According to HSE06 hybrid DFT, Li2AgAsI6 (space group R-3, rhombohedral) (under 6 GPa pressure) has a calculated smallest direct gap of 2.689 eV and a hole mass (harmonic mean over directions) of 0.470 m_e.